First-principles data

| Crystal | Space group | Method | Electronic density of states near the Fermi level (within about 0.4 eV) [states/eV per atom] |
|---|---|---|---|
| CoNiInSb | Pmn21 | HSE06 | 0.407 |
| copper | P6/mmm | r²SCAN | 0.290 |